Computed values

Cr3GaC2 [P63/mmc] (+0.5% uniaxial strain along [11-20]) was studied in DFT (PBEsol), where its calculated energy band gap equals 0.00 eV.
Nb2RuPt3Si4 [P-4m2, #115] (at 15 GPa) was studied in LDA (VWN), where its D(E) averaged from about 0.2 eV below to about 0.2 eV above E_F equals 0.524 states/eV per atom.
Within PET-MAD-S 1.6 (machine-learned potential), SnPd2Cu [P4/mmm, #123] is found to have a Hill-averaged shear modulus G_H of 43.48 GPa, an isotropic Young's modulus in the Voigt–Reuss–Hill (VRH) scheme of 116.7 GPa, an elastic constant C11 of 169.3 GPa, an elastic constant C12 of 98.51 GPa, an elastic constant C13 of 105.0 GPa and an elastic constant C33 of 154.7 GPa.
Ag5Cu3 [Amm2, #38] (+1.6% uniaxial strain along [010], other dimensions held) was studied in r2SCAN meta-GGA, where its D(E) averaged from about 0.2 eV below to about 0.2 eV above E_F equals 0.261 states/eV per atom and its uniaxial tensile stress (negative in compression) equals 2.417 GPa.
Within DFT (PBEsol), Fe3Si2 [R-3m, #166] (-0.75% biaxial strain in the (0001) plane) is found to have a calculated energy band gap of 0.00 eV.
Na2NbVS4 [P-6m2] was studied in SevenNet-l3i5 (machine-learned potential), where its K_0 equals 60 GPa.
Pb4O2TeSe [Amm2, #38] was studied in DFT (PBEsol), where its 50th-percentile optical transition energy equals 2.528 eV.
Within PET-OMat-S (machine-learned potential), Sc4Pt3In [R-3m, #166] is found to have a Hill-averaged shear modulus G_H of 24.10 GPa, an isotropic Young's modulus in the Voigt–Reuss–Hill (VRH) scheme of 67.47 GPa, an elastic constant C11 of 162.2 GPa, an elastic constant C12 of 98.36 GPa, an elastic constant C13 of 79.85 GPa and an elastic constant C33 of 170.3 GPa.
MnS2 [P63mc, #186] (-2.4% biaxial strain in the (0001) plane) was studied in rev-vdW-DF2, where its mean in-plane stress (negative in compression) equals -1.738 GPa.
Within DFT (PBEsol), TaWV2C4 [C2/m, #12] is found to have a volume per atom of 9.7 A^3/atom.
Within GAM, BaCuSn2 [Cmcm, #63] is found to have a volume per atom of 29.4 A^3/atom.
Within HSE06 hybrid DFT, ordered Mg0.25Cd0.75Te [P-4m2, #115] (on the lattice of MgZn3Te4) is found to have a calculated energy band gap of 2.50 eV.